gallium nitride, substitutional P on the N site (P_N), neutral charge state by HSE06 (partly with r²SCAN force constants) + T-matrix (remark: not checked against measurements) => lowest resonant phonon-scattering frequency, sharp or broad, from the scattering phase shifts 4.2 THz
hydrogen interstitial defect in a-In-Si-O, In/Si = 5/1, mean over samples by HSE06 + transition-state theory with r²SCAN prefactors (remark: a learned potential made the glass; the activation energy is too high, to judge by measurements on In-Ga-Zn oxides) => E_a(D) of the defect (q = +1, 100–400 °C) 1.31 eV